r²SCAN gives Sc5Zr2 [C2/c] a C11 of 112 GPa, a C12 of 40.2 GPa, a C13 of 40.0 GPa, a C22 of 122 GPa, a C23 of 40.5 GPa and a C33 of 116 GPa.